DFT-r2SCAN run on Br9 Nb2 S4 Tl5 (space group C2/m), Pb atom occupying a Tl lattice site (Pb_Tl) (6-fold site), substituted fraction x = 1/10 finished: lattice parameter a = 12.37 angstrom, lattice constant b = 16.36 angstrom, c-axis length = 7.284 angstrom, mean dopant–neighbour distance over the 6 closest atoms = 3.077 angstrom, change in cell volume per atom = -0.293 %
DFT-PBEsol run on Ag1 Cu3 Ru2 (space group Pm) finished: lattice parameter a = 2.507 angstrom, lattice constant b = 4.435 angstrom, c-axis length = 7.208 angstrom, volumetric mass density = 10.54 g/cc, mean nearest-neighbour (NN) spacing = 2.507 angstrom, average distance between Cu and its 12 nearest neighbours = 2.641 angstrom
DFT-r2SCAN run on As2 Ga6 P3 Sb1 (space group Cm), S atom occupying an As lattice site (S_As) (site 2 of 2), substituted fraction x = 1/6 finished: lattice parameter a = 13.29 angstrom, lattice constant b = 3.987 angstrom, c-axis length = 11.28 angstrom, mean dopant–neighbour distance over the 4 closest atoms = 2.470 angstrom, change in cell volume per atom = 0.543 %
DFT-r2SCAN run on Cd1 O1 (space group R3m), Bi atom occupying a Cd lattice site (Bi_Cd) (site 2 of 3), substituted fraction x = 1/21 finished: lattice parameter a = 3.635 angstrom, c-axis length = 25.96 angstrom, mean dopant–neighbour distance over the 4 closest atoms = 2.230 angstrom, change in cell volume per atom = 1.262 %
DFT-r2SCAN run on Mg3 S4 Se2 Zn3 (space group Cm) finished: lattice parameter a = 14.68 angstrom, lattice constant b = 3.971 angstrom, c-axis length = 9.455 angstrom, β (conventional cell) = 105.0 deg
DFT-r2SCAN run on MAX-phase Zr2InN, P atom occupying a N lattice site (P_N), substituted fraction x = 1/8 finished: lattice parameter a = 3.338 angstrom, c-axis length = 14.91 angstrom, mean dopant–neighbour distance over the 6 closest atoms = 2.445 angstrom, change in cell volume per atom = 2.909 %
DFT-r2SCAN run on Bi2 La2 Mg2 O1 (space group I4/mmm) finished: lattice parameter a = 4.574 angstrom, c-axis length = 16.41 angstrom, volumetric mass density = 7.357 g/cc, mean nearest-neighbour (NN) spacing = 2.635 angstrom, average distance between Bi and its 9 nearest neighbours = 3.222 angstrom
DFT-r2SCAN run on Cr3Si-type V3Ge, Mn atom occupying a vanadium lattice site (Mn_V), substituted fraction x = 1/24 finished: lattice parameter a = 4.722 angstrom, mean dopant–neighbour distance over the 14 closest atoms = 2.728 angstrom, change in cell volume per atom = -0.892 %